DFT results

Calculations on Ti6TaSn3 [P21/m] with r²SCAN yield a DOS(E_F) (with SOC) of 0.68 per eV per atom.

With r²SCAN, we obtain for KLi2Pu2O7 [C2/m] an average electron effective mass of 4.30 m₀.

Calculations on Mg5BiSb2 [Immm] with r²SCAN+rVV10 yield a principal EFG component V_zz at the Bi site of -36.4 ×10²¹ V/m², a bismuth electric field gradient (EFG) asymmetry parameter of 0.05, an absolute value of eQV_zz/h at the bismuth nucleus of 371 MHz, a max. NQR freq. (Bi) of 61.9 MHz, a principal EFG component V_zz at the Sb site of 11.6 ×10²¹ V/m² and an antimony electric field gradient (EFG) asymmetry parameter of 0.40.

Calculations on NiGeO3 [Pmma] with r²SCAN+U yield an average electron effective mass of 0.34 m₀.

With HSE06, we obtain for KLuSe2 [R-3m] a calculated VBM–CBM gap of 2.78 eV.

With r²SCAN, we obtain for Sc3PtAuIn3 [P-6] a nearest-neighbour Sc–Pt distance of 2.75 Å, a nearest-neighbour Sc–Au distance of 2.90 Å and a nearest-neighbour Au–In distance of 2.94 Å.

With r²SCAN+rVV10, we obtain for C4H8ClN3O [P21/c] a ΔE(VB1–VB2) of 0.00 eV.

Calculations on SrLa2C [P-3m1] with r²SCAN yield a principal EFG component V_zz at the Sr site of -7.53 ×10²¹ V/m², a strontium electric field gradient (EFG) asymmetry parameter of 0.00, an absolute value of eQV_zz/h at the strontium nucleus of 55.6 MHz, a max. NQR freq. (Sr) of 9.26 MHz, a principal EFG component V_zz at the La site of -5.19 ×10²¹ V/m² and a lanthanum electric field gradient (EFG) asymmetry parameter of 0.00.

Calculations on ScZn2In [Cmcm] with r²SCAN yield an average interband ε₂ between 800 and 2500 nm of 37.

With r²SCAN, we obtain for ZrTi3Co2 [Cmcm] an asymptotic Curie temperature of 63 K.

With r²SCAN, we obtain for Ta3CrB8 [P6/mmm] a L* of 83, a CIELAB a* of 0.00, a CIELAB yellow-blue coordinate b* of 7 and a chroma in the CIE L*a*b* colour space of 7.

Calculations on Fe2P2O7 [P-1] with r²SCAN+U yield an elastic modulus c24 of 9.4 GPa, an elastic modulus c25 of 4.6 GPa, an elastic modulus c26 of 29.5 GPa, an elastic modulus c34 of 6.1 GPa, an elastic modulus c35 of 39.6 GPa and an elastic modulus c36 of 11.0 GPa.